| Crystal | Space group | System | Theory | Result |
|---|---|---|---|---|
| SrLaO<sub>4</sub> | C2/m | C2/m ordering, 64% unlike pairs | HSE06 | density of states within about 0.4 eV of the Fermi energy 0.618 states/eV per atom |
| Zr<sub>2</sub>AlO<sub>5</sub> | Cmcm | - | SG4 | density of states within about 0.4 eV of the Fermi energy 0.252 states/eV per atom |
| YCoNi3Sn6 | Cm | -3% biaxial strain in the (001) plane, other dimensions held | r2SCAN | density of states within about 0.4 eV of the Fermi energy 0.494 states/eV per atom; E<sub>strained</sub> − E<sub>unstrained</sub> 26.35 meV atom⁻¹; average in-plane normal stress (+ tensile, − compressive) -7.838 GPa |
| Ti<sub>6</sub>Fe<sub>2</sub>Co<sub>3</sub>Ir | I4mm | - | rev-vdW-DF2 | density of states within about 0.4 eV of the Fermi energy 0.952 states/eV per atom; spin polarization near the Fermi level 18.39 %; largest local magnetic moment (spin contribution) 0.983 Bohr magnetons |
| Zr<sub>5</sub>Ge<sub>3</sub> | P6<sub>3</sub>/mcm | P = 12 GPa | PBEsol | density of states within about 0.4 eV of the Fermi energy 0.485 states/eV per atom |
| Sc<sub>8</sub>AlInBi<sub>2</sub>N<sub>4</sub> | Imm2 | (001) biaxial strain, ε = +3% | PBEsol | density of states within about 0.4 eV of the Fermi energy 0.504 states/eV per atom; E<sub>strained</sub> − E<sub>unstrained</sub> 18.98 meV atom⁻¹; average in-plane normal stress (+ tensile, − compressive) 5.838 GPa |
| Ag<sub>12</sub>Ga<sub>3</sub>Sn | P4/mmm | - | r2SCAN | density of states within about 0.4 eV of the Fermi energy 0.299 states/eV per atom |
| Bi<sub>3</sub>RuAl<sub>2</sub>O<sub>9</sub> | P-3m1 | - | GAM | density of states within about 0.4 eV of the Fermi energy 0.258 states/eV per atom; spin polarization near the Fermi level -74.88 %; largest local magnetic moment (spin contribution) 0.812 Bohr magnetons |
| LuPd3Au | P1 | P1 order with 39% unlike pairs | HSE06 | density of states within about 0.4 eV of the Fermi energy 0.376 states/eV per atom |
| Pt<sub>2</sub>Ag | Cmcm | - | rSCAN | density of states within about 0.4 eV of the Fermi energy 0.938 states/eV per atom |
| Ag<sub>4</sub>Al<sub>3</sub>GaTe<sub>8</sub> | Cm | uniaxial strain ε = -3% along [001] | PBEsol | density of states within about 0.4 eV of the Fermi energy 0.105 states/eV per atom; E<sub>strained</sub> − E<sub>unstrained</sub> 4.046 meV atom⁻¹; tension-positive uniaxial stress -1.406 GPa |
| Sr<sub>4</sub>In<sub>2</sub>Au<sub>6</sub>Sn<sub>3</sub>Ge<sub>5</sub> | Fmm2 | - | HISS | density of states within about 0.4 eV of the Fermi energy 0.216 states/eV per atom |
| Fe3B | I-42m | -1.2% biaxial strain in the (100) plane | r2SCAN | density of states within about 0.4 eV of the Fermi energy 0.550 states/eV per atom; spin polarization near the Fermi level -27.85 %; largest local magnetic moment (spin contribution) 2.401 Bohr magnetons |
| Lu<sub>5</sub>TiZn<sub>6</sub> | Immm | in the unit cell of Y<sub>5</sub>TiZn<sub>6</sub> | HSE06 | density of states within about 0.4 eV of the Fermi energy 0.480 states/eV per atom; spin polarization near the Fermi level -3.47 %; largest local magnetic moment (spin contribution) 1.625 Bohr magnetons |
| Zr<sub>4</sub>TiTaN<sub>6</sub> | Amm2 | - | PBEsol | density of states within about 0.4 eV of the Fermi energy 0.330 states/eV per atom |
| Ni2GeS4 | Fd-3m | +1.5% biaxial strain in the (001) plane | PBEsol | density of states within about 0.4 eV of the Fermi energy 0.655 states/eV per atom; E<sub>strained</sub> − E<sub>unstrained</sub> 1.703 meV atom⁻¹; average in-plane normal stress (+ tensile, − compressive) 1.042 GPa |